GGA-PBEsol predicts that the (100) surface plane of tetragonal zinc monoxide (ZnO) (P4_2/mnm) (thickness t = 11.0 Å) has an average nearest-neighbor distance of 1.905 Å, a z_max − z_min of the slab's atomic positions of 8.904 Å and a shortest interatomic contact of 1.848 Å.
PET-OMAD-S (machine-learned potential) gives the (010) surface of TaVH (Cm) (4.8 Å film) a γ_surf of 2.49 J m-2.
Measurements on AlN (F-43m) find a band gap of 5.34 eV (zincblende). PW91 predicts that cubic aluminium nitride (AlN) (F-43m) has a calculated band-gap energy of 3.35 eV.
SCAN predicts that a sheet of TiSn2S6 has a calculated largest energy gap near the Fermi level of 0.896 eV and a calculated energy gap between occupied and unoccupied states of 0.896 eV.